Computed values

Q: What does r2SCAN+U give for Sr₃Ti₂VO₈ (No. 164)?
A: The density ρ is 4.50 g/cc.

Task: estimate the r2SCAN+U result for BiFeTaO₆ (No. 102).
Answer: density ρ 8.06 g/cc

Task: estimate the DFT-r2SCAN result for Cu3HfS4 (Amm2).
Answer: density ρ 5.77 g/cc

Task: estimate the r2SCAN+rVV10 result for La₃RuBr₃ (No. 214).
Answer: density ρ 5.74 g/cc

Q: What does DFT-r2SCAN give for Mg₄NiPt₅ (No. 123)?
A: The density ρ is 12.5 g/cc.

Task: estimate the DFT-r2SCAN result for SrZnBiF (P4/nmm) (remark: elastically unstable).
Answer: density ρ 6.94 g/cc

Q: What does DFT-r2SCAN give for K₂V₈O₂₁ (No. 12)?
A: The density ρ is 3.44 g/cc.

Q: What does DFT-r2SCAN give for Sc5Ge3C (P63/mcm)?
A: The density ρ is 4.63 g/cc.

Q: What does DFT-r2SCAN give for Ti₄Ir₅Cu (No. 123) (remark: elastically unstable)?
A: The density ρ is 13.9 g/cc.

Task: estimate the r2SCAN+U result for Ce₃CCl₅ (No. 15).
Answer: density ρ 4.19 g/cc

Q: What does r2SCAN+rVV10 give for La3TiSe6 (Cmc21)?
A: The density ρ is 5.28 g/cc.

Q: What does r2SCAN+U give for Sr₃Y₂BiCu₃FeO₁₂ (No. 38)?
A: The density ρ is 6.32 g/cc.

Q: What does r2SCAN+rVV10 give for Rb2ThCl8 (C2/m)?
A: The density ρ is 3.10 g/cc.

Task: estimate the DFT-r2SCAN result for MgNi₂Pt₉ (No. 123).
Answer: density ρ 18 g/cc

Task: estimate the DFT-r2SCAN result for Y₂Pt₃AuSn₄ (No. 115).
Answer: density ρ 10.8 g/cc

Q: What does DFT-r2SCAN give for Ba₂Pt₄AgSn₃ (No. 115)?
A: The density ρ is 10.5 g/cc.

Task: estimate the DFT-r2SCAN result for Sr₉In₃O₂ (No. 164).
Answer: density ρ 4.37 g/cc

Task: estimate the DFT-r2SCAN result for Mg₂RuZn₆ (No. 12) (remark: elastically unstable).
Answer: density ρ 6.19 g/cc

Task: estimate the DFT-r2SCAN result for Ag₄ScF₇ (No. 12) (remark: elastically unstable).
Answer: density ρ 5.67 g/cc

Task: estimate the DFT-r2SCAN result for In₁₂GaBi₃ (No. 123) (remark: elastically unstable).
Answer: density ρ 7.87 g/cc

Task: estimate the DFT-r2SCAN result for CaTa₂N₄ (No. 63).
Answer: density ρ 9.14 g/cc

Task: estimate the DFT-r2SCAN result for Sc₆CoTe₂ (No. 189).
Answer: density ρ 4.96 g/cc

Q: What does r2SCAN+rVV10 give for TlAlCl₄ (No. 62)?
A: The density ρ is 3.67 g/cc.

Q: What does DFT-r2SCAN give for HfNi₂Sn₂ (No. 129)?
A: The density ρ is 9.84 g/cc.